{"compound": "third transition state in the aqueous cleavage of the Ge-O bond of Ge(OH)2F-OSiH3 (a cluster model of SiGe's oxide) by H2O2 (keeping its O-O bond)", "system": "3 further explicit waters, etchant at 1 mol/L, associative path; at this point: Ge-O breaks", "method": "ωB97M-V/SMD//B3LYP-D4", "WBI of the Ge–O bond to the leaving group": 0.07, "IAO charge on the central Ge atom [e]": 1.84, "leaving O atom charge (IAO) [e]": -0.90}
{"compound": "first transition state (TS1) along the pathway by which HCl breaks the Ge–O bond of Ge(OH)2F-OGe(OH)3 (a cluster representing GeO2) in water", "system": "3 further explicit waters, etchant at 1 mol/L, its parts already together, associative path; at this point: Ge-Cl forms", "method": "ωB97M-V/SMD//B3LYP-D4", "WBI of the Ge–O bond to the leaving group": 0.79, "IAO charge on the central Ge atom [e]": 1.83, "leaving O atom charge (IAO) [e]": -0.93, "forming-bond Ge–Cl Wiberg index": 0.07}
{"compound": "the third intermediate in the aqueous cleavage of the Ge-O bond of GeCl2(OH)-OGeH3 (a cluster model of GeO2) by OH⁻", "system": "3 further explicit waters, etchant at 1 mol/L, associative path; at this point: adduct", "method": "ωB97M-V/SMD//B3LYP-D4", "WBI of the Ge–O bond to the leaving group": 0.36, "IAO charge on the central Ge atom [e]": 1.45, "leaving O atom charge (IAO) [e]": -0.78}
{"compound": "first transition state in the aqueous cleavage of the Ge-O bond of Ge(OH)3-OSiH3 (a cluster model of SiGe's oxide) by H2PO4⁻", "system": "3 further explicit waters, etchant at 1 mol/L, associative path; at this point: Ge-O forms", "method": "ωB97M-V/SMD//B3LYP-D4", "WBI of the Ge–O bond to the leaving group": 0.68, "IAO charge on the central Ge atom [e]": 1.75, "leaving O atom charge (IAO) [e]": -0.99, "forming-bond Ge–O Wiberg index": 0.18}
{"compound": "the second transition state in the aqueous cleavage of the Ge-O bond of Ge(OH)2F-OSiH3 (a cluster model of SiGe's oxide) by HF", "system": "3 further explicit waters, etchant at 1 mol/L, associative path; at this point: Ge-O forms and H transfer", "method": "ωB97M-V/SMD//B3LYP-D4", "WBI of the Ge–O bond to the leaving group": 0.70, "IAO charge on the central Ge atom [e]": 1.82, "leaving O atom charge (IAO) [e]": -0.99, "forming-bond Ge–O Wiberg index": 0.05}
{"compound": "first activated complex in the rupture of the Ge-O bond of the GeO2 model cluster GeCl(OH)2-OGeH3 by the F⁻ anion in aqueous medium", "system": "3 further explicit waters, etchant at 1 mol/L, associative path; at this point: Ge-F forms", "method": "ωB97M-V/SMD//B3LYP-D4", "WBI of the Ge–O bond to the leaving group": 0.77, "IAO charge on the central Ge atom [e]": 1.59, "leaving O atom charge (IAO) [e]": -0.92, "forming-bond Ge–F Wiberg index": 0.12}
{"compound": "the second transition state in the aqueous cleavage of the Ge-O bond of Ge(OH)2F-OGe(OH)3 (a cluster model of GeO2) by F⁻", "system": "3 further explicit waters, etchant at 1 mol/L, associative path; at this point: Ge-O forms", "method": "ωB97M-V/SMD//B3LYP-D4", "WBI of the Ge–O bond to the leaving group": 0.63, "IAO charge on the central Ge atom [e]": 1.79, "leaving O atom charge (IAO) [e]": -0.96, "forming-bond Ge–O Wiberg index": 0.06}
{"compound": "the second intermediate in the aqueous cleavage of the Ge-O bond of Ge(OH)3-OGe(OH)3 (a cluster model of GeO2) by NH2OH (by its O)", "system": "3 further explicit waters, etchant at 1 mol/L, associative path; at this point: adduct", "method": "ωB97M-V/SMD//B3LYP-D4", "WBI of the Ge–O bond to the leaving group": 0.35, "IAO charge on the central Ge atom [e]": 1.73, "leaving O atom charge (IAO) [e]": -0.81}